Calculated properties

## 2×1-reconstructed Ge(100) with each dimer atom terminated by one H, reaction Ge-H* + AlMe3 → Ge-AlMe2* + CH4 (ligand exchange on a hydrogen-ended surface), slab model with a 1.28 nm² lateral cell
rev-vdW-DF2//r2SCAN+rVV10 results
remark: not checked against measurements
binding energy before reaction (negative if bound): -0.51 eV
reaction energy after desorption of the gaseous product, relative to the separated reactants: -0.97 eV
energy of the adsorbed products relative to the separated reactants, before desorption: -1.13 eV
desorption energy of the gas-phase product: 0.17 eV

## amorphous SiO2 with 1.4 free OH per nm², etch step (*O)3SiF + H2O(g) → (*O)2SiF(OH) + *OH (H2O breaking the Si-O back bond), at the Si that starts bonded to F at 1.58, O at 1.62, O at 1.64 and O at 1.66 Å, whose 1.66 Å bond breaks, 1.45 nm² cell
RPBE//r2SCAN+rVV10 results
remark: not checked against measurements; one patch of a glass that a learned potential made; one site of one small amorphous model; the surface is metastable, as it has a lower form
binding energy of the reactant to the surface (negative if bound): -0.06 eV
energy change on forming the product from the separated reactants: -1.02 eV
energy change on forming the product from the separated reactants at the most favourable site identified: -1.02 eV

## clean (2×1)-reconstructed Si0.25Ge0.75(001) under −3.0% epitaxial strain, matched to Si, reaction BH3(g) → BH2* + H* (dissociative adsorption) at the two atoms of one dimer (bare Si and bare Si), slab model with a 2.36 nm² lateral cell
HSE06-D3(BJ)//r2SCAN+rVV10 results
remark: not checked against measurements; one random arrangement of the alloy
binding energy before reaction (negative if bound): -2.06 eV
E(product) − E(separated reactants): -1.99 eV

## fluorinated α-phase Al2O3(0001) with 10.2 F per square nanometre, ligand transfer F* + Si(CH3)4 → CH3* + SiF(CH3)3, which hands CH3 to a top Al atom (originally bonded to 2 O and 2 F), periodic surface cell, 1.37 nm² in area
rev-vdW-DF2//r2SCAN+rVV10 results
remark: not checked against measurements; the starting site has a lower form
initial-state adsorption energy E_ads (negative values indicate binding): -0.22 eV
ΔEr from isolated reactants to desorbed products: 0.03 eV
ΔE from separated reactants to adsorbed products, prior to desorption: -0.56 eV
desorption energy of the volatile product: 0.59 eV

## H-terminated Si(001)-(2×1), reaction PH3(g) + H* → PH2* + H2(g) (exchange with a surface group; the two bonds swap partners) at a surface Si atom, slab model with a 2.36 nm² lateral cell
ωB97M-V//r2SCAN+rVV10 with a CCSD(T) cluster correction results
remark: not checked against measurements
binding energy before reaction (negative if bound): -0.28 eV
reaction energy after desorption of the gaseous product, relative to the separated reactants: -0.24 eV
energy of the adsorbed products relative to the separated reactants, before desorption: -0.28 eV
desorption energy of the gas-phase product: 0.04 eV

## bare Ru(0001) surface, reaction Ru(dmbd)(CO)3 → Ru(dmbd)(CO)2* + CO* (dissociative adsorption; dmbd = 2,3-dimethylbutadiene), slab model with a 1.01 nm² lateral cell
r2SCAN+rVV10 results
remark: not checked against measurements
binding energy before reaction (negative if bound): -4.03 eV
E(product) − E(separated reactants): -3.98 eV
best-site reaction energy, separated reactants to product (best of the sites found): -4.74 eV

## β-Si3N4(0001) with surface group densities of 6.0 nm⁻² for NH2 and 6.0 nm⁻² for NH, etch step (*N)2SiF2 + MeOH(g) → (*N)SiF2(OCH3) + *NH (MeOH breaking the Si-N back bond; once the site has reacted with 1 HF; the site also has a dative bond to *NH2), simulation box with 1.50 nm² in-plane area
RPBE//r2SCAN+rVV10 results
remark: not checked against measurements
binding energy of the reactant to the surface (negative if bound): -0.20 eV

## bare GaAs(111)B-(2×2), reaction In(CH3)3(g) → In(CH3)2* + CH3* (dissociative adsorption) at two atoms of one trimer (bare As and bare As), slab model with a 1.66 nm² lateral cell
RPBE//r2SCAN+rVV10 results
remark: not checked against measurements
binding energy before reaction (negative if bound): 0.27 eV
best-site reaction energy, separated reactants to product (best of the sites found): -0.02 eV

## bare amorphous HfO2, etch step SOCl2(g) → Cl (on 1 Hf) + SOCl (on 1 Hf and 1 O) (SOCl2 breaking its S-Cl bond), 1.19 nm² cell
rev-vdW-DF2//r2SCAN+rVV10 results
remark: not checked against measurements; one patch of a glass that a learned potential made
initial-state adsorption energy E_ads (negative values indicate binding): -1.23 eV
energy of the product relative to the separated reactants: -2.35 eV

## otherwise H-terminated 4H-SiC(0001) with bilayer steps, reaction SiCl2(g) → SiCl2* (addition to dangling bonds; the Si atom bridges the two sites) at two neighbouring atoms of a step's edge (bare C and bare C), slab model with a 2.62 nm² lateral cell
RPBE//r2SCAN+rVV10 results
remark: not checked against measurements; one of the step's bonds has already formed; other bonds change too
binding energy before reaction (negative if bound): -1.38 eV

## otherwise H-terminated Si(001)-(2×1), reaction SbH3(g) → SbH2* + H* (dissociative adsorption; SbH2 goes to the Ge atom and H to the Si atom) at the two atoms of one dimer (bare Si and bare Ge), slab model with a 2.36 nm² lateral cell
HSE06-D3(BJ)//r2SCAN+rVV10 results
remark: not checked against measurements
binding energy before reaction (negative if bound): -1.07 eV
E(product) − E(separated reactants): -2.68 eV

## amorphous Si2N2O surface bearing 1.7 NH2 groups, 3.4 OH groups and 3.4 NH groups per square nanometer, etch step (*O)SiF3 + HF(g) → *OH + SiF4(g) (HF breaking the last Si-O back bond; once the site has reacted with 2 HF; the site also has a dative bond to *NH2), at the Si that starts bonded to F at 1.64, F at 1.64, F at 1.67, N at 1.75 and O at 1.77 Å, whose 1.77 Å bond breaks, 1.18 nm² cell
RPBE//r2SCAN+rVV10 results
remark: not checked against measurements; one patch of a glass that a learned potential made; one site of one small amorphous model; the reference surface relaxed to a lower form; the surface is metastable, as it has a lower form
binding energy of the reactant to the surface (negative if bound): -0.46 eV
energy of the separated products relative to the separated reactants for the best site found: -1.38 eV

## ZnF2 surface with (110) orientation, ligand transfer F* + TiCl4 → Cl* + TiFCl3, which hands Cl to a top Zn atom (originally bonded to 5 F), periodic surface cell, 1.65 nm² in area
rev-vdW-DF2//r2SCAN+rVV10 results
remark: not checked against measurements
initial-state adsorption energy E_ads (negative values indicate binding): -1.15 eV
ΔEr from isolated reactants to desorbed products: -0.41 eV
ΔE from separated reactants to adsorbed products, prior to desorption: -0.44 eV
desorption energy of the volatile product: 0.03 eV

## bare rutile SnO2(110), reaction HfCl4 → HfCl3* + Cl* (dissociative adsorption), slab model with a 1.29 nm² lateral cell
r2SCAN+rVV10 results
remark: not checked against measurements; sensitive to the slab's thickness
binding energy before reaction (negative if bound): -3.27 eV
E(product) − E(separated reactants): -4.23 eV

## ScF3(100) at its fivefold site, ligand transfer F* + BCl3 → Cl* + BFCl2, which hands Cl to a top Sc atom (originally bonded to 5 F), periodic surface cell, 1.62 nm² in area
RPBE//r2SCAN+rVV10 results
remark: not checked against measurements
initial-state adsorption energy E_ads (negative values indicate binding): -0.01 eV
ΔEr from isolated reactants to desorbed products: -0.22 eV
ΔE from separated reactants to adsorbed products, prior to desorption: -0.43 eV
desorption energy of the volatile product: 0.22 eV

## uncovered monoclinic ZrO2 (-111), ligand transfer O* + Hacnac → O-H* + acnac* (acnac = 4-iminopent-2-en-2-olate), which hands acnac to a top Zr atom (originally bonded to 6 O), periodic surface cell, 1.33 nm² in area
HSE06-D3(BJ)//r2SCAN+rVV10 results
remark: not checked against measurements
initial-state adsorption energy E_ads (negative values indicate binding): -2.14 eV
energy of the product relative to the separated reactants: -2.16 eV
reaction energy (from the separated reactants to the product, in the surface's lowest form found): -2.46 eV

## HfF4 surface with (100) orientation, ligand transfer F* + Hhfac → hfac* + HF, which hands hfac to a top Hf atom (originally bonded to 6 F), periodic surface cell, 1.52 nm² in area
HSE06-D3(BJ)//r2SCAN+rVV10 results
remark: not checked against measurements
initial-state adsorption energy E_ads (negative values indicate binding): -1.25 eV
ΔEr from isolated reactants to desorbed products: -0.62 eV
ΔE from separated reactants to adsorbed products, prior to desorption: -0.99 eV
desorption energy of the volatile product: 0.37 eV

## InF3(01-12), ligand transfer F* + Hacac → acac* + HF, which hands acac to a top In atom (originally bonded to 6 F), 1.17 nm² cell
r2SCAN+rVV10 results
remark: not checked against measurements
initial-state adsorption energy E_ads (negative values indicate binding): -1.27 eV
ΔE from separated reactants to adsorbed products, prior to desorption: -0.83 eV
E_rxn for the most stable form of the surface found, isolated reactants to isolated products: -0.41 eV

## otherwise clean GaN(11-20), reaction H2(g) + CH3* → H* + CH4(g) (exchange with a surface group; the molecule's H atom bonds to the surface group's C atom, and the rest of the molecule stays on the surface) at a surface Ga atom, a neighbouring N bears H, 1.14 nm² cell
HSE06-D3(BJ)//r2SCAN+rVV10 results
remark: not checked against measurements; a state may be no true minimum
binding energy before reaction (negative if bound): -0.16 eV

## otherwise H-covered In0.25Ga0.75N(0001), reaction NH3(g) + CH3* → NH2* + CH4(g) (exchange with a surface group; the molecule's H atom bonds to the surface group's C atom, and the rest of the molecule stays on the surface) at a surface Ga atom, H on three top atoms in four, a neighbouring Ga bears H, 1.11 nm² cell
RPBE//r2SCAN+rVV10 results
remark: not checked against measurements; one random arrangement of the alloy
binding energy before reaction (negative if bound): -0.98 eV
reaction energy after desorption of the gaseous product, relative to the separated reactants: -0.37 eV
energy of the adsorbed products relative to the separated reactants, before desorption: -0.13 eV
desorption energy of the gas-phase product: -0.25 eV

## hydroxylated β-Ga2O3(010), with 5.8 terminal OH and 5.8 bridging OH per nm², reaction (O)2GaEt* + H2O → (O)2Ga(OH)* + C2H6 (co-reactant's ligand exchange; following O-H* + GaEt3 → O-GaEt2* + C2H6 and then O-H* + O-GaEt2* → (O)2GaEt* + C2H6; the grafted Ga is bonded to two O and two OH of the surface), 1.37 nm² cell
HSE06-D3(BJ)//r2SCAN+rVV10 results
remark: not checked against measurements
binding energy before reaction (negative if bound): -1.05 eV
reaction energy after desorption of the gaseous product, relative to the separated reactants: -0.38 eV
overall reaction energy at the best site found, separated reactants to separated products: -0.77 eV
energy of the adsorbed products relative to the separated reactants, before desorption: -0.74 eV
desorption energy of the gas-phase product: 0.36 eV

## YF3 surface with (010) orientation, ligand transfer F* + SiCl2(CH3)2 → Cl* + SiFCl(CH3)2, which hands Cl to a top Y atom (originally bonded to 8 F), periodic surface cell, 1.66 nm² in area
RPBE//r2SCAN+rVV10 results
remark: not checked against measurements
initial-state adsorption energy E_ads (negative values indicate binding): 0.38 eV
ΔEr from isolated reactants to desorbed products: -0.10 eV
ΔE from separated reactants to adsorbed products, prior to desorption: 0.28 eV
desorption energy of the volatile product: -0.38 eV

## SnF4(001), ligand transfer F* + BCl3 → Cl* + BFCl2, which hands Cl to a top Sn atom (originally bonded to 6 F), 1.65 nm² cell
r2SCAN+rVV10 results
remark: not checked against measurements
initial-state adsorption energy E_ads (negative values indicate binding): -0.31 eV
ΔEr from isolated reactants to desorbed products: -0.90 eV
ΔE from separated reactants to adsorbed products, prior to desorption: -1.25 eV
desorption energy of the volatile product: 0.35 eV